DFT-r2SCAN predicts that a defect pair of a gallium substitutional on aluminum and a silicon substitutional on aluminum in corundum (alumina) (charge +1, C1 symmetry, atom: the defect's Si, with 6 O as neighbours) has a largest wavenumber from the one-atom partial Hessian (rest of the lattice frozen) of 537 cm-1, a single-atom vibrational frequency along the axis of intermediate stiffness with all other atoms frozen of 525 cm-1 and a single-atom vibrational frequency in the softest direction with all other atoms frozen of 505 cm-1. DFT-r2SCAN predicts that a defect pair of a sulfur substitutional on carbon and a titanium substitutional on silicon in 4H-silicon carbide (4H polytype, charge +2, C3v symmetry, atom: the defect's S, with 3 Si and 1 Ti as neighbours) has a largest wavenumber from the one-atom partial Hessian (rest of the lattice frozen) of 403 cm-1, a single-atom vibrational frequency along the axis of intermediate stiffness with all other atoms frozen of 400 cm-1 and a single-atom vibrational frequency in the softest direction with all other atoms frozen of 370 cm-1.